Calculated properties

ZnMn2O3 [Cmc21] by r2SCAN -> spin polarisation of a current along its best direction 0.0 %, largest altermagnetic splitting 0.00 eV, mean altermagnetic splitting 0.000 eV, lead of the best altermagnetic order over the best other -1.4 meV per magnetic atom
MoZrP [P-62m] by r2SCAN -> bulk modulus 206 GPa
EuCN2 (europium(II) carbodiimide) [I4/mcm] by r2SCAN+rVV10 -> formation energy -0.98 eV per atom
AuPd2Fe [P4/mmm] by r2SCAN -> density 12.80 g/cm³, energy above competing phases -21 meV/atom, cohesive energy 4.23 eV/atom, states at Fermi level 0.38 per eV per atom